First-principles data

Calculations on Bi1 Hg1 I1 O2 [No. 62] with r2SCAN+rVV10 yield a calculated density of 7.99 g/cm³, an energy relative to the most stable decomposition products of 23 meV per atom and an energy of cohesion of 2.94 eV/atom.

With DFT (PBE), we obtain for A15 vanadium-gallium (spin-paired calculation) a calculated density of 6.75 g/cm³, an energy of cohesion of 4.87 eV/atom and a total density of states (TDOS) at EF of 2.18 per eV per atom. When V3Ga (A15 (Cr3Si type), Pm-3n) is measured, the density is 6.6 g/cm³.

With DFT (PBE), we obtain for As1 Eu1 Li1 [No. 62] a calculated density of 5.92 g/cm³, an energy relative to the most stable decomposition products of -65 meV per atom, an energy of cohesion of 3.22 eV/atom and a total density of states (TDOS) at EF of 0.30 per eV per atom.

With r2SCAN meta-GGA, we obtain for Sn4Ge2SbAs3 [P3m1] a calculated density of 5.38 g/cm³, an energy relative to the most stable decomposition products of 39 meV per atom, an energy of cohesion of 3.20 eV/atom and a total density of states (TDOS) at EF of 0.027 per eV per atom.

Calculations on Fe1 O5 Rb1 Tc1 [No. 12] with r2SCAN+U yield a calculated density of 4.60 g/cm³ and an energy relative to the most stable decomposition products of 158 meV per atom.

Calculations on Cl4 O3 S2 [No. 143] with rev-vdW-DF2 yield a calculated density of 1.84 g/cm³ and an energy relative to the most stable decomposition products of 117 meV per atom.

With r2SCAN+U+rVV10, we obtain for vanadium oxydibromide [No. 44] a calculated density of 4.43 g/cm³ and an energy relative to the most stable decomposition products of -25 meV per atom.

Calculations on Mn4GeSb3 [P63/mmc] with r2SCAN meta-GGA yield a calculated density of 6.67 g/cm³, an energy relative to the most stable decomposition products of 45 meV per atom, an energy of cohesion of 3.22 eV/atom and a total density of states (TDOS) at EF of 0.41 per eV per atom.

With r2SCAN meta-GGA, we obtain for P1 Ru1 U1 [No. 62] a calculated density of 11.95 g/cm³, an energy relative to the most stable decomposition products of 64 meV per atom, an energy of cohesion of 5.94 eV/atom and a total density of states (TDOS) at EF of 0.87 per eV per atom.

With rev-vdW-DF2, we obtain for Br6 Pt1 Te2 [No. 2] a calculated density of 5.22 g/cm³ and an energy relative to the most stable decomposition products of 62 meV per atom.

With r2SCAN meta-GGA, we obtain for Al2 Co1 Ti1 [No. 63] a calculated density of 4.68 g/cm³, an energy relative to the most stable decomposition products of 99 meV per atom, an energy of cohesion of 4.57 eV/atom and a total density of states (TDOS) at EF of 0.53 per eV per atom.

With r2SCAN meta-GGA, we obtain for C2 Hg2 Nb1 Ti3 [No. 156] a calculated density of 9.17 g/cm³, an energy of cohesion of 5.20 eV/atom and a total density of states (TDOS) at EF of 0.61 per eV per atom.

With r2SCAN+D4, we obtain for sulvanite-type Cu3NbTe4 a calculated density of 6.35 g/cm³ and an energy relative to the most stable decomposition products of -84 meV per atom.

Calculations on europium(II) phosphate [No. 147] with r2SCAN+rVV10 yield a calculated density of 5.02 g/cm³, an energy relative to the most stable decomposition products of 158 meV per atom and an energy of cohesion of 5.85 eV/atom.

Calculations on AlCmO3 [No. 167] with r2SCAN meta-GGA yield a calculated density of 10.12 g/cm³, an energy relative to the most stable decomposition products of -36 meV per atom and an energy of cohesion of 6.65 eV/atom.

With r2SCAN+rVV10, we obtain for Bi1 K1 Li2 [No. 225] a calculated density of 4.48 g/cm³, an energy relative to the most stable decomposition products of 47 meV per atom and an energy of cohesion of 2.23 eV/atom.